Simulation summary

Compound, Symmetry, Functional, Result
monoclinic C2 Ta3 Ti1, Pm, DFT-r2SCAN, total magnetic moment per atom 0.0 μB/atom
cubic Ge6 Ir7 Sc4, Im-3m, DFT-r2SCAN, r2SCAN full-QHA average linear CTE at 300 K 8.9 10⁻⁶/K; degree of cancellation of the positive thermal expansivity contribution by negative-γ phonon modes at T = 300 K (r2SCAN meta-GGA) 0.00 %; mean linear CTE (300–1000 K) mismatch with 8 × 10⁻⁶/K (r2SCAN) 0.9 10⁻⁶/K